DFT results

According to DFT-PBEsol, a sheet of GeBi2Se2Te2 has a lowest optical phonon frequency at Γ (imaginary shown as negative) of 32.98 1/cm. According to SevenNet-0 (machine-learned potential), Al3In2BN6 (Cm, #8) has a lowest optical phonon frequency at Γ (imaginary shown as negative) of -426.8 1/cm. According to PET-OMat-S (machine-learned potential), AlIn3Ni2 (Cmmm, #65) has a lowest optical phonon frequency at Γ (imaginary shown as negative) of 70.21 1/cm. According to DFT-PBE, Zr2Pb3Se7 (I4/mmm, #139) has a lowest optical phonon frequency at Γ (imaginary shown as negative) of -82.30 1/cm. According to MACE-MPA-0 (machine-learned potential), AlInP2 (P-4m2, #115) (uniaxial strain ∥ [001]: -2%) has a lowest optical phonon frequency at Γ (imaginary shown as negative) of 110.0 1/cm. At the DFT-PBEsol level, cubic SrTiO3 (Pm-3m) (+2.4% uniaxial strain along [110], other dimensions held) shows a lowest optical phonon frequency at Γ (imaginary shown as negative) of -156.5 1/cm, a mean electronic dielectric constant ε∞ of 6.409 and a static refractive index n(0) averaged over directions of 2.532. Measurements on unstrained SrTiO3 (Pm-3m) find a refractive index of 2.3977 (at 610 nm). Measurements on unstrained SrTiO3 (perovskite, Pm-3m) find an electronic permittivity of 5.2. At the PET-OMat-S (machine-learned potential) level, ZrHf2Ge2O10 (R3m, #160) shows a lowest optical phonon frequency at Γ (imaginary shown as negative) of 46.50 1/cm. At the GFN1-xTB (tight binding) level, an isolated sheet of CuBr (in the CuI lattice) shows a lowest optical phonon frequency at Γ (imaginary shown as negative) of 29.62 1/cm. According to GFN1-xTB (tight binding), Si3Sn (P-4m2, #115) has a lowest optical phonon frequency at Γ (imaginary shown as negative) of 73.47 1/cm. At the DFT-PBEsol level, CoLi2Cl4 (Cmmm, #65) (uniaxial strain ∥ [100]: +1.6%) shows a lowest optical phonon frequency at Γ (imaginary shown as negative) of 87.21 1/cm. At the vdW-DF-cx level, Cu2CN2 (I4/mmm, #139) (biaxially strained by -0.75% in the (100) plane) shows a lowest optical phonon frequency at Γ (imaginary shown as negative) of 51.06 1/cm. According to PET-OMat-S+D3(BJ) (machine-learned potential), Bi2S2Se (P-3m1) has a lowest optical phonon frequency at Γ (imaginary shown as negative) of -44.40 1/cm. According to DFT-PBEsol, AlGaP2 (R3m, #160) (in the GaAlAs2 lattice) has a lowest optical phonon frequency at Γ (imaginary shown as negative) of 100.6 1/cm. According to PET-OMat-S (machine-learned potential), AlLi5N2Te (P4/mmm, #123) has a lowest optical phonon frequency at Γ (imaginary shown as negative) of 61.07 1/cm. At the MACE-MPA-0 (machine-learned potential) level, CaSnZr2O6 (Pmm2) (remark: doubtful: it relaxed to a cell whose proportions differ from the given one's by over 8%) shows a lowest optical phonon frequency at Γ (imaginary shown as negative) of 66.12 1/cm. At the DFT-PBE level, NiAs-type TiAs shows a lowest optical phonon frequency at Γ (imaginary shown as negative) of 183.5 1/cm.